First-principles data

According to r2SCAN+rVV10, Ag2S4O13 [C2, #5] has a calculated band gap Eg of 3.6 eV.